Simulation summary

CaScGa2 (space group Amm2) by r2SCAN meta-GGA -> states at the Fermi level 0.43 per eV per atom
RaCa2As2 (space group P-3m1) by r²SCAN+rVV10 shifted to the HSE06 gap -> calculated onset above band gap 0.07 eV, onset of direct absorption at 10 per μm 2.66 eV, direct absorption at 589 nm 0.00 per μm, efficiency of an ideal solar cell 0.5 μm thick by direct absorption 17.9 %
Fe3VSe4 (space group P-4) by r2SCAN meta-GGA -> field gradient Vzz (V) -0.088 ×10²¹ V/m², field gradient's asymmetry (V) 0.00, quadrupole coupling size (V) 0.111 MHz, highest NQR line (V) 0.024 MHz, field gradient Vzz (Se) -5.22 ×10²¹ V/m², field gradient's asymmetry (Se) 0.22
NH4LiPO3F (space group P21/c) by r²SCAN+rVV10 -> electrons per atom (filled shells, P 3p) 1.1, band centre from the valence band top (filled shells, P 3p) -4.45 eV, electrons per atom (filled shells, O 2p) 5.1, band centre from the valence band top (filled shells, O 2p) -2.06 eV, electrons per atom (filled shells, N 2p) 4.2, band centre from the valence band top (filled shells, N 2p) -6.68 eV
Ta3MoFe2 (space group P4/mmm) by r2SCAN meta-GGA -> volume 15.2 Å³/atom
C2H6N4S (space group P-1) by r²SCAN+rVV10 -> elastic constant (C44) 5.6 GPa, elastic constant (C55) 3.7 GPa, elastic constant (C66) 3.2 GPa, elastic constant (C14) -0.7 GPa, elastic constant (C15) -1.0 GPa, elastic constant (C16) 0.3 GPa
NbW14Mo (space group Cmmm) by r2SCAN meta-GGA -> formation energy -0.02 eV/atom
Rh4Ge3P (space group Pm) by r2SCAN meta-GGA -> reflectance (450 nm) 49 %, reflectance (550 nm) 50 %, reflectance (633 nm) 50 %, reflectance (650 nm) 50 %
MnSbPoO6 (space group Cc) by r²SCAN+U -> electrons per atom (filled shells, Mn 3d) 4.9, band centre from the valence band top (filled shells, Mn 3d) -3.78 eV, electrons per atom (filled shells, Sb 5s) 0.7, band centre from the valence band top (filled shells, Sb 5s) -8.91 eV, electrons per atom (filled shells, Sb 5p) 1.0, band centre from the valence band top (filled shells, Sb 5p) -5.69 eV
NdAgAs2 (space group Pnma) by r2SCAN meta-GGA -> resistivity times mean free path along worst axis 579 ×10⁻¹⁶ Ω m²
AuGa4S7 (space group Pmn21) by r²SCAN+rVV10 shifted to the HSE06 gap -> refractive index at long wavelengths 3.74, electronic permittivity 14.0, refractive index at 589 nm 2.08, birefringence at long wavelengths 2.881, birefringence at 589 nm 0.726, onset of direct absorption at 1 per μm 0.64 eV
AgGa2 (space group P4/mmm) by r2SCAN meta-GGA -> plasma frequency 7.69 eV, rms Fermi velocity 11.7 ×10⁵ m/s, resistivity times mean free path 10.2 ×10⁻¹⁶ Ω m², lowest plasma frequency 7.06 eV, highest plasma frequency 7.98 eV, resistivity times mean free path along best axis 9.88 ×10⁻¹⁶ Ω m²